Calculated properties

Within r2SCAN, CaBa₄Si₂Sb in I4/mcm, tetragonal is found to have a crystallographic density Dx of 4.27 g/cm^3, a formation energy with respect to competing phases of 44 meV per atom, an atomization energy per atom of 3.49 eV atom⁻¹ and a density of states at the Fermi level of 0.23 per eV per atom.
Within HSE06+D3, tungsten disulfide (WS₂) in R3m, rhombohedral is found to have a total magnetic moment per atom of 0.00 μ_B/atom.